{"formula": "LaNb₂Ge₂", "sg": "No. 139", "xc": "DFT (r2SCAN)", "heat of formation [eV atom⁻¹]": -0.68}
{"formula": "Rh₈Pt₂Sn", "sg": "No. 12", "xc": "DFT (r2SCAN)", "heat of formation [eV atom⁻¹]": -0.10}
{"formula": "Cu₃AlS₄", "sg": "No. 121", "xc": "DFT (r2SCAN)", "heat of formation [eV atom⁻¹]": -0.63}
{"formula": "CaAg₇F₁₂", "sg": "No. 71", "xc": "DFT (r2SCAN)", "heat of formation [eV atom⁻¹]": -1.65}
{"formula": "Y6Ge2As3Se", "sg": "C2/m", "xc": "DFT (r2SCAN)", "heat of formation [eV atom⁻¹]": -1.57}
{"formula": "Ir2Pt", "sg": "I4/mmm", "xc": "DFT (r2SCAN)", "heat of formation [eV atom⁻¹]": 0.05}
{"formula": "Mg₂FeNb₂O₈", "sg": "No. 15", "xc": "r2SCAN+U", "heat of formation [eV atom⁻¹]": -2.83}
{"formula": "Y2Pt2Ag", "sg": "P4/mbm", "xc": "DFT (r2SCAN)", "heat of formation [eV atom⁻¹]": -1.04}
{"formula": "K2TlAlO4", "sg": "I-4", "xc": "DFT (r2SCAN)", "heat of formation [eV atom⁻¹]": -1.92}
{"formula": "C₁₆H₃₂N₆NiO₁₄", "sg": "No. 2", "xc": "r2SCAN+rVV10", "heat of formation [eV atom⁻¹]": -0.56}
{"formula": "LiBO₂", "sg": "No. 14", "xc": "DFT (r2SCAN)", "heat of formation [eV atom⁻¹]": -2.55, "experimental value": "formation enthalpy = -1019.2 kJ/mol, or -2.6408 eV/atom (monoclinic, 298 K)"}
{"formula": "TbTmCu2O2Se2", "sg": "P4mm", "xc": "DFT (r2SCAN)", "heat of formation [eV atom⁻¹]": -2.21}
{"formula": "Rb₂GdF₅", "sg": "No. 62", "xc": "DFT (r2SCAN)", "heat of formation [eV atom⁻¹]": -3.70}
{"formula": "Li11TiP5", "sg": "Cm", "xc": "DFT (r2SCAN)", "heat of formation [eV atom⁻¹]": -0.83}
{"formula": "Th₃Au₄", "sg": "No. 148", "xc": "DFT (r2SCAN)", "heat of formation [eV atom⁻¹]": -0.72}
{"formula": "Sc₆Mg₂Al", "sg": "No. 164", "xc": "DFT (r2SCAN)", "heat of formation [eV atom⁻¹]": -0.04}
{"formula": "CsIBr4", "sg": "C2/c", "xc": "r2SCAN+rVV10", "heat of formation [eV atom⁻¹]": -0.78}
{"formula": "Zr3IrZn2", "sg": "P-3m1", "xc": "DFT (r2SCAN)", "heat of formation [eV atom⁻¹]": -0.48}
{"formula": "MnRuSn₄", "sg": "No. 140", "xc": "DFT (r2SCAN)", "heat of formation [eV atom⁻¹]": -0.14}
{"formula": "Y₃C₂Sb", "sg": "No. 194", "xc": "DFT (r2SCAN)", "heat of formation [eV atom⁻¹]": -0.60}
{"formula": "La₂Rh₂GeSi", "sg": "No. 99", "xc": "DFT (r2SCAN)", "heat of formation [eV atom⁻¹]": -0.96}
{"formula": "Fe4Rh2Ir3", "sg": "C2/m", "xc": "DFT (r2SCAN)", "heat of formation [eV atom⁻¹]": -0.12}
{"formula": "RbK2CoH6", "sg": "Fm-3m", "xc": "DFT (r2SCAN)", "heat of formation [eV atom⁻¹]": -0.28}
{"formula": "Rb₂Li₂ThSe₄", "sg": "No. 12", "xc": "r2SCAN+rVV10", "heat of formation [eV atom⁻¹]": -1.71}
{"formula": "CsNdMo2O8", "sg": "P-3m1", "xc": "DFT (r2SCAN)", "heat of formation [eV atom⁻¹]": -2.58}
{"formula": "PtVTe₄", "sg": "No. 10", "xc": "r2SCAN+rVV10", "heat of formation [eV atom⁻¹]": -0.40}
{"formula": "OsOCl₄", "sg": "No. 14", "xc": "r2SCAN+rVV10", "heat of formation [eV atom⁻¹]": -0.70}
{"formula": "CsSrLaBr₆", "sg": "No. 163", "xc": "r2SCAN+rVV10", "heat of formation [eV atom⁻¹]": -2.23}
{"formula": "WMnAl₂", "sg": "No. 99", "xc": "DFT (r2SCAN)", "heat of formation [eV atom⁻¹]": -0.09}
{"formula": "LiPaI₄", "sg": "No. 12", "xc": "r2SCAN+rVV10", "heat of formation [eV atom⁻¹]": -1.16}
{"formula": "CsRb₂CeI₈", "sg": "No. 10", "xc": "r2SCAN+rVV10", "heat of formation [eV atom⁻¹]": -1.44}
{"formula": "KRh₂Se₄", "sg": "No. 10", "xc": "r2SCAN+rVV10", "heat of formation [eV atom⁻¹]": -0.66}